AlN, gold atom occupying an aluminum lattice site, charge -1, spin 1/2, about C3v symmetry, nucleus: Al with 4 N at 1.86 to 1.91 Å, 3.11 Å from the atom with the most spin, mean of 3 alike / PBEsol on HSE06 geometries / quadrupole coupling eQVzz/h of ²⁷Al: 3.99 MHz / net spin on the atom (in its Voronoi cell): 0.003 electrons
alpha-Al2O3, niobium atom occupying an aluminum lattice site, charge -1, spin 3/2, about C3 symmetry, nucleus: Al with 6 O at 1.81 to 1.98 Å, 3.55 Å from the atom with the most spin, mean of 3 alike / PBEsol on HSE06 geometries / quadrupole coupling eQVzz/h of ²⁷Al: -4.31 MHz / net spin on the atom (in its Voronoi cell): 0.005 electrons